DFT results

Formula & Space group & Method & Density ρ [g/cc] & Energy above the convex hull of competing phases [meV atom⁻¹] & Cohesive energy per atom [eV per atom] \\
\hline
monoclinic Cs3Sn2H4F7 & C2/m & r2SCAN+rVV10 & 3.56 & 117 & 3.53 \\